First-principles data

Q: What does HSE06 on r2SCAN+rVV10 geometries give for a free-standing (001) film of 2 cation layers cut from tetragonal (P42/nmc) HfO2 (indexed on a 3.6 × 3.6 × 5.2 Å cell, with 2 × (O replaced by 2 F) on each face per 25 Å² cell) (remark: not checked against measurements)?
A: The polymorph energy of the bulk from which the slab was cut, measured from the monoclinic (P21/c) bulk is 154.7 meV per cation.

Q: What does PBEsol on r2SCAN+rVV10 geometries give for an unsupported 8-cation-layer ZrO$_2$ (111) slab cleaved from the cubic Fm-3m phase (bare, held to its symmetry) (remark: not checked against measurements)?
A: The polymorph energy of the bulk from which the slab was cut, measured from the monoclinic (P21/c) bulk is 143.3 meV per cation.

Q: What does LDA on r2SCAN+rVV10 geometries give for an unsupported (100) nanosheet comprising 4 cationic layers of orthorhombic Pca21-Hf$_{0.5}$Zr$_{0.5}$O$_2$ (polar axis c, Hf and Zr in alternate planes, bare) (remark: not checked against measurements)?
A: The polymorph energy of the bulk from which the slab was cut, measured from the monoclinic (P21/c) bulk is 43.3 meV per cation.